* C12H12O4 [C2/m], at 3 GPa: HSE06+D3(BJ) (remark: without LO-TO splitting) top zone-centre optical mode 3254 cm-1
* RuCoSi [P4/nmm], +1.5% biaxial strain in the (001) plane: SevenNet-l3i5 (machine-learned potential) E_strained − E_unstrained 3.171 meV atom⁻¹, average in-plane normal stress (+ tensile, − compressive) 2.759 GPa
* CrCo2Sn [Fm-3m]: r²SCAN Debye temperature (elastic) 444.0 K
* wurtz-kesterite Li2ZnSnS4: MACE-MPA-0 (machine-learned potential) enthalpy of formation -0.91 eV per atom